HSE06 hybrid DFT run on monoclinic Ba₂Cu₂Cd₂S₅ in C2/m, No. 12, Cd-on-Ba antisite defect finished: transition level ε(0/1+) measured from the VBM = 0.04 eV, transition level ε(0/1+) measured down from the CBM = 2.16 eV, transition level ε(1−/0) measured from the VBM = 1.70 eV, transition level ε(1−/0) measured down from the CBM = 0.50 eV, transition level ε(2−/1−) measured from the VBM = 1.83 eV, transition level ε(2−/1−) measured down from the CBM = 0.36 eV
r2SCAN meta-GGA run on tetragonal Cs₂CuF₆ in I4/mmm, No. 139, (1 0 0) facet, top layer 2 F, then Cs₂CuF₂ finished: surface energy per unit area = 0.2 J/m2
CCSD(T) embedded in RPA+ run on InP, La hopping between interstitial positions, charge state +3 finished: E_mig for diffusion in three dimensions = 0.94 eV
r²SCAN with HSE06 band edges run on orthorhombic MgSi₂B₁₂ in Pnma, No. 62, N substitutional on Si, site 4c at 0.08 0.25 0.87 finished: transition level ε(0/1+) measured from the VBM = 1.39 eV, transition level ε(0/1+) measured down from the CBM = 1.25 eV, transition level ε(1−/0) measured from the VBM = 1.90 eV, transition level ε(1−/0) measured down from the CBM = 0.74 eV
r2SCAN meta-GGA run on TbNi2B2 in C2/c, (101) surface, ending in NiB over Tb finished: average surface stress (f_xx + f_yy)/2 (positive in tension) = 1.7 N/m
r2SCAN meta-GGA run on tetragonal Sc₃AgZn₂ in P4/mmm, No. 123, (1 0 0) facet, top layer 3 Sc, then AgZn₂ and, on the other side, top layer AgZn₂, then 3 Sc finished: surface energy γ̄ (mean of top and bottom surfaces) = 1.57 J/m2, mean surface stress (f_xx + f_yy)/2 (tension positive) = 1.3 N/m
r2SCAN meta-GGA run on monoclinic SrGe₂O₅ in C2/c, No. 15, (1 1 0) facet, top layer O, then Sr finished: vertical relaxation of surface oxygen (negative towards the centre of the slab) = -0.28 Å
r²SCAN with HSE06 band edges run on orthorhombic La₃InO₆ in Cmc2₁, No. 36, F substitutional on O, site 8b at 0.16 0.01 0.27, in the growth that favours it most (remark: further charges may be stable) finished: formation energy at the VBM for charge state +1 = -2.56 eV
HSE06 hybrid DFT run on monoclinic Y₂OS₂ in P2₁/c, No. 14, S self-interstitial finished: transition level ε(0/2+) measured from the VBM = 0.55 eV, transition level ε(0/2+) measured down from the CBM = 3.04 eV, transition level ε(2−/0) measured from the VBM = 2.57 eV, transition level ε(2−/0) measured down from the CBM = 1.01 eV
r2SCAN meta-GGA run on Gd2ZrO5 in Cmcm, (001) surface, ending in Gd over O finished: local magnetic moment of the topmost Gd atoms = 6.76 Bohr magnetons
r2SCAN meta-GGA run on orthorhombic Ti₆SiN₄ in Cmcm, No. 63, (1 3 0) facet, top layer half a layer of Si, then Ti finished: vertical relaxation of surface silicon (negative towards the centre of the slab) = 0.22 Å
r²SCAN+rVV10 run on monoclinic As₂Se₃ in C2/m, No. 12, (0 0 1) facet, top layer As, then Se finished: unoccupied surface-state depth (E_c − E_ss) = 0.13 eV, average surface stress (f_xx + f_yy)/2 (positive in tension) = 0.2 N/m
r2SCAN meta-GGA run on cubic Fe₃PdN in Pm3̄m, No. 221, (1 1 0) facet, top layer half a layer of Fe, then FePdN finished: work function φ = 3.9 eV
r2SCAN meta-GGA run on CaCr2P2 in I4/mmm, (001) surface, ending in half a plane of Ca over P finished: surface energy per unit area = 0.8 J/m2
r²SCAN with HSE06 band edges run on post-titanite CaGe₂O₅, Co substitutional on Ge, site 4e at 0 0 0.25 finished: E_ZPL (hole capture, initial charge -1) = 2.44 eV, reorganisation energy λ for hole capture by a centre of charge -1 = 0.72 eV, ⟨ħω⟩ (h⁺ capture, initial q = -1) = 68 meV, lower bound on the Huang–Rhys factor S for hole capture in charge state -1 = 10.6, classical barrier ΔE_b for non-radiative hole capture in the -1 charge state = 1.02 eV, peak photon energy emitted if hole capture by the -1 charge state is radiative = 1.72 eV
r2SCAN meta-GGA run on CoPd2Pt in P4mm, (100) surface, ending in half a plane of PdPt over CoPd finished: work function φ = 4.8 eV
r2SCAN meta-GGA run on tetragonal La₆SnBi in P4/mmm, No. 123, (1 0 0) facet, top layer La₂SnBi, then 4 La finished: work function φ = 2.6 eV
r²SCAN+rVV10 run on orthorhombic TlF in Pbcm, No. 57, (1 0 0) facet, top layer Tl, then F finished: surface energy per unit area = 0.2 J/m2
r2SCAN meta-GGA run on monoclinic Ag₂Al₂Se₃S in C2, No. 5, (2 0 1̄) facet, top layer Se, then Al, from the bulk band edges finished: conduction band minimum below the vacuum level = 4.2 eV
r2SCAN meta-GGA run on cubic LiMg₂Tl in Fm3̄m, No. 225, (1 0 0) facet, top layer LiTl, then 2 Mg finished: work function φ = 3.6 eV
r²SCAN with HSE06 band edges run on cubic Cd₄Al₆MoO₁₆ in I4̄3m, No. 217, H interstitial finished: number of unpaired spins in charge state +1 = 0.00, number of unpaired spins in charge state 0 = 1, number of unpaired spins in charge state -1 = 0.00
HSE06 hybrid DFT run on monoclinic Sr₂Sb₂O₂S₃ in C2/m, No. 12, (0 0 1) facet, top layer half a layer of S, then Sb, from the bulk band edges finished: conduction band minimum below the vacuum level = 3.7 eV
r²SCAN with HSE06 band edges run on tetragonal garnet CaGeO₃, Ca-on-Ge antisite defect, site 4b at 0 0.25 0.62 (remark: further charges may be stable) finished: no-phonon line energy for electron trapping by the defect in charge state -1 = 2.88 eV, structural relaxation energy after a defect of charge -1 captures an electron = 1.44 eV, mean phonon energy ħω for electron capture at q = -1 = 57 meV, lower bound on the electron–phonon coupling strength (Huang–Rhys S) for electron capture at defect charge -1 = 25.3, classical barrier for nonradiative electron capture in the -1 charge state = 0.36 eV, peak photon energy emitted if electron capture by the -1 charge state is radiative = 1.44 eV
r²SCAN+rVV10 with HSE06 band edges run on cubic Ag₃NbS₄ in P4̄3m, No. 215, P substitutional on S, in the growth that favours it most finished: formation energy ΔE_f with the Fermi level at the center of the bandgap = 2.46 eV